1. Co2NbMoS6 in P3m1: r2SCAN+rVV10 density 4.86 g/cm3, ΔE vs. competing phases 92 meV/atom, atomization energy per atom 4.93 eV/atom
2. Ni3MoO6 in R3: r2SCAN density 6.08 g/cm3, ΔE vs. competing phases 52 meV/atom, atomization energy per atom 5.18 eV/atom